Crystal	Symmetry	Case	Method	Remark	Result
reaction iPr-amd* → CH3CH(CH2)NC(CH3)NCH(CH3)CH3* + H* on Co(0001)	-	iPr-amd: N,N'-diisopropylacetamidinate	rev-vdW-DF2	this method missed its lab check	forward activation barrier from the adsorbed reactant 0.77 eV
a-SiBCN containing 8 at.% H (Si28B24N54C8H10 cell)	-	reaction Si-N + HF → Si-F + H-N of one molecule with one Si-N bond, one typical site: 1.74 Å bond, attacked Si with 4 N neighbors, leaving N with 1 B and 2 Si neighbors, angles to the bond 116° and 121°	rev-vdW-DF2 on r²SCAN+rVV10 geometries	barely checked against measurements; the glass is a bond-switching model; other bonds change too; this glass's gap and easiest reactions may be those of defects; probably about 0.2 eV too low, to judge by coupled cluster on molecules; the attacked bond doesn't fully break	transition state energy ETS (referenced to the free gas and pristine glass) 0.78 eV; activation energy relative to the molecule's lowest-energy state next to the bond 0.62 eV
reaction of the OH⁻ anion with Si(OH)3–OSi(OH)3 (model compound for SiO2) that cleaves the Si–O linkage in water	-	1 further explicit water, etchant at 1 mol/L, associative path	LC-ωPBE-D3(BJ)/SMD//B3LYP-D4	this method missed its lab check; with so few waters the separated reactants lie too high, so the etchant seems too reactive	activation free energy at 25 °C (largest rise from the reactants or any earlier minimum) 54.6 kJ/mol; log₁₀(k_TST/s⁻¹) per bond (25 °C, [etchant] = 1 M) 3.2
wurtzite AlN	P63mc	V migration by the interstitial mechanism, path: the lowest for long-range travel within one plane, charge +2	r2SCAN	depends on the cell's size; a rival form or path lies close; the supercell may bias an open shell's anisotropy; a doubtful electronic state; it may have changed its form; not checked against measurements	migration energy at -2% biaxial strain in the (001) plane 2.422 eV